Crystal	Space group	Case	Functional	Remark	Result
amorphous In-Ga oxide (In:Ga = 1:5)	-	O atom (neighbours Ga at 1.95 Å (which has 5 O), In at 2.08 Å (5 O), In at 2.09 Å (6 O), Ga at 2.27 Å (5 O)), defect-free, quenched sample 1, 1 eV broadening, energy scale calibrated to ZnO's measured peak	r2SCAN with half a core hole	such values missed their lab check; a learned potential made the glass	O K-edge onset energy (σ = 0.25 Mb) 532.01 eV; centre of gravity of the oxygen K-edge X-ray absorption spectrum over 528–548 eV 539.08 eV; O K-edge XANES peak energy (peak 1 of 3) 534.2 eV; O K-edge absorption peak energy (2nd of 3 peaks) 540.1 eV; O K-edge XANES peak position (peak 3 of 3) 542.3 eV
Bi_4 on bare Ge(100)-p(2×2) featuring buckled surface dimers, no passivation	-	before reaction with the surface	r2SCAN+rVV10	this method missed its lab check	total energy difference, heaped or upright configuration minus flat-lying configuration 0.31 eV
bare β-Ga2O3(010)	-	ordered monolayer of the carboxylic acid C7H6O2 (R-COOH → RCOO* + H*, R = phenyl, H* on a surface anion), 2.91 molecules per nm², 2 per cell	rev-vdW-DF2	this kind of calculation missed its lab check	film thickness from the topmost atom of the uncoated substrate to the topmost atom of the monolayer, ignoring hydrogen 6.3 Å
Hf	P63/mmc	Mg migration by the vacancy mechanism, on Hf's site, paired with a vacancy of Hf	optB86b-vdW on r2SCAN geometries	the same calculation in r2SCAN missed its lab check on differences between solutes	Q with thermal equilibrium vacancies 3.20 eV; diffusion activation energy at constant vacancy concentration 0.87 eV
polar orthorhombic HfO2	Pca21, no. 29	titanium on the hafnium site complexed with zirconium on the hafnium site, charge -2, spin 1, about C1 symmetry, nucleus: Zr with 7 O at 2.03 to 2.35 Å, part of the defect, 3.67 Å from the atom with the most spin	DD-PBE0 on HSE06 geometries	hardly checked against measurements for such a metal; the isotropic part is numerically unsure by about 3 MHz; the electron may be partly the host's own; the isotropic part lacks core polarization	isotropic hyperfine parameter a for zirconium-91 1.57 MHz
decomposition of surface-bound NH3 to surface-bound NH2 and H on Mo(321) with 14.4 coadsorbed NH per nm²	-	simulation cell of 1.11 nm² in the surface plane	optB88-vdW//rev-vdW-DF2	the same calculation in rev-vdW-DF2 missed its lab check on clean surfaces' barriers; the search may have missed a lower arrangement of the layer	activation barrier relative to the adsorbed reactant 0.52 eV; Ea of the reverse step, with the products adsorbed apart as the reference 1.87 eV; ΔΔE_TS (covered − clean, each vs. gas phase) 0.30 eV
alpha-Al2O3	R-3c	interstitial Rh, charge +2, spin 1/2, about Ci symmetry, nucleus: O with 4 Al at 1.90 to 2.10 Å and 1 Rh at 2.01 Å, 2.01 Å from the atom with the most spin, mean of 4 alike	r2SCAN on HSE06 geometries	-	¹⁷O quadrupolar coupling constant CQ -3.37 MHz; N↑ − N↓ in the atom's Voronoi cell 0.009 electrons
monoclinic O2Zr	-	gallium on the zirconium site complexed with a vacant oxygen site, charge +2, spin 1/2, on the O site with 3 Zr at a mean 2.09 Å, about C1 symmetry, nucleus: Ga with 5 O at 1.92 to 2.03 Å, part of the defect, 1.97 Å from the atom with the most spin	PBEsol on HSE06 geometries	the sign means little, as η is near 1	CQ(⁶⁹Ga) -14.0 MHz
oxidation by aqueous ClO⁻ of the Si-Si bond at a (100)-like Si(OH)2-Si edge site of the H-terminated Si10 cage model of silicon	-	one-step oxidation pathway at c_etchant = 1 M, model with 3 additional explicit H₂O	r2SCAN-D4/SMD//B3LYP-D4	this method missed its lab check	G_rel of the reactant complex (RC) at 25 °C, with the infinitely separated reactants set to zero 4.4 kJ mol⁻¹; Gibbs energy of the transition state relative to the separated reactants (2 Si-O bonds form, Si-Si breaks and O-Cl breaks, 25 °C) 27.9 kJ/mol; product-complex free energy at 25 °C, referenced to the free reactants -479.6 kJ mol⁻¹
bare w-ZnO(10-10)	-	F atom (bonded to 2 Zn of the surface) of reacted ClF3 (split into ClF2 (on O and Zn) and F (on Zn)), surface coverage 0.75 nm⁻²	r2SCAN on r2SCAN+rVV10 geometries	other products may be lower	Bader atomic charge q(F) in the electronic ground state -0.75 e; F Bader charge (core-hole state, incl. hole charge) -0.02 e; gain in QTAIM electron population of the adsorbate due to the core hole (exaggerates the charge transfer) 0.25
Al3Ni2	P-3m1, no. 164	potassium diffusion by exchange with a vacancy, substituting for Ni, as a complex with a vacant Ni site	PBEsol on r2SCAN geometries	not checked against measurements; the host rearranges differently round the pair and the lone vacancy; in the lowest pair an atom of Al has filled the Ni vacancy and left its own site empty	solute–vacancy binding enthalpy at 0 K (positive when the pair is bound) 2.54 eV
4H-CSi	-	carbon antisite on the silicon site complexed with chlorine on the carbon site, minimum-energy configuration at every charge state	r2SCAN	its two charges lie on unlike sites or axes; not checked against measurements	(3+/2+) defect level above the top of the valence band 0.51 eV; d(ET − EV)/dp, +3/+2 level 1 meV/GPa; pressure coefficient of EC − ε(+3/+2) 1 meV/GPa